Calculated properties

* isolated W adatom on Cu(111) with 25% Bi in the top layer: RPBE (remark: the same calculation in r2SCAN+rVV10 missed its lab check on metal adatoms; the adatom is metastable, as it's lower once it enters or rearranges the surface; functionals disagree on its spin; the added element's arrangement is assumed) adsorption energy from the free atom (negative if bound) -3.276 eV
* single V atom adsorbed on Rh(100): r2SCAN+rVV10 (remark: this method missed its lab check on metal adatoms; the program warned about an electronic state) adsorption energy from the free atom (negative if bound) -5.569 eV
* single Sn adatom on θ-TaN(0001), with a full layer of NH in the places of the next N: rev-vdW-DF2 (remark: the same calculation in r2SCAN+rVV10 missed its lab check on metal adatoms; an idealized termination) adsorption energy from the free atom (negative if bound) -2.625 eV
* single Ag atom adsorbed on Au(100): RPBE (remark: the same calculation in r2SCAN+rVV10 missed its lab check on metal adatoms) adsorption energy from the free atom (negative if bound) -1.903 eV
* isolated Ta adatom on a 1T-ZrS2 monolayer: r2SCAN+rVV10 (remark: this method missed its lab check on metal adatoms) adsorption energy from the free atom (negative if bound) -5.803 eV
* a single Sb adatom on monolayer 1T-HfS2: rev-vdW-DF2 (remark: not checked against measurements) adsorption energy from the free atom (negative if bound) -0.783 eV
* a single Sn adatom on Si(100)-(2×1), with one H on each dimer atom: rev-vdW-DF2 (remark: the same calculation in r2SCAN+rVV10 missed its lab check on metal adatoms) adsorption energy from the free atom (negative if bound) -2.189 eV
* single Pt atom adsorbed on Nb(110): RPBE (remark: the same calculation in r2SCAN+rVV10 missed its lab check on metal adatoms) adsorption energy from the free atom (negative if bound) -6.083 eV
* a single Fe adatom on bare RuAl(110): rev-vdW-DF2 (remark: the same calculation in r2SCAN+rVV10 missed its lab check on metal adatoms) adsorption energy from the free atom (negative if bound) -4.214 eV
* single Y atom adsorbed on Hf(0001): r2SCAN+rVV10 (remark: this method missed its lab check on metal adatoms; the slab's magnetism may be an artefact) adsorption energy from the free atom (negative if bound) -4.628 eV
* isolated Co adatom on Pt(111) under 1.5% biaxial tensile strain: r2SCAN+rVV10 (remark: this method missed its lab check on metal adatoms; the slab's magnetism may be an artefact) adsorption energy from the free atom (negative if bound) -4.222 eV
* single cobalt adatom on a bare TaC(100) surface: RPBE (remark: the same calculation in r2SCAN+rVV10 missed its lab check on metal adatoms; functionals disagree on its spin) adsorption energy from the free atom (negative if bound) -2.680 eV
* a single Zr adatom on Al(111): r2SCAN+rVV10 (remark: this method missed its lab check on metal adatoms) adsorption energy from the free atom (negative if bound) -3.976 eV
* a single Os adatom on Fe(100): RPBE (remark: the same calculation in r2SCAN+rVV10 missed its lab check on metal adatoms) adsorption energy from the free atom (negative if bound) -5.888 eV
* Cu_1 on monolayer WS2: rev-vdW-DF2 (remark: the same calculation in r2SCAN+rVV10 missed its lab check on metal adatoms) adsorption energy from the free atom (negative if bound) -1.121 eV
* a single Ni adatom on W(211): r2SCAN+rVV10 (remark: this method missed its lab check on metal adatoms; the program warned about an electronic state; the slab's magnetism may be an artefact) adsorption energy from the free atom (negative if bound) -5.062 eV
* single F atom adsorbed on Ag(100): r2SCAN+rVV10 (remark: not checked against measurements) adsorption energy from the free atom (negative if bound) -3.899 eV
* single C atom adsorbed on Ir(100): r2SCAN+rVV10 (remark: not checked against measurements) adsorption energy from the free atom (negative if bound) -7.951 eV
* single In atom adsorbed on Zn(0001): DFT (PBEsol) (remark: the same calculation in r2SCAN+rVV10 missed its lab check on metal adatoms) adsorption energy from the free atom (negative if bound) -1.961 eV
* isolated Au adatom on Ti(0001) under 1.5% biaxial tensile strain: RPBE (remark: the same calculation in r2SCAN+rVV10 missed its lab check on metal adatoms) adsorption energy from the free atom (negative if bound) -3.641 eV
* isolated Ag atom adsorbed on 1L-MoS2 at +1.5% biaxial strain: HSE06+D3(BJ)//r2SCAN+rVV10 (remark: the same calculation in r2SCAN+rVV10 missed its lab check on metal adatoms) adsorption energy from the free atom (negative if bound) -0.874 eV
* single magnesium adatom on a bare TiC(100) surface: RPBE (remark: the same calculation in r2SCAN+rVV10 missed its lab check on metal adatoms) adsorption energy from the free atom (negative if bound) -0.512 eV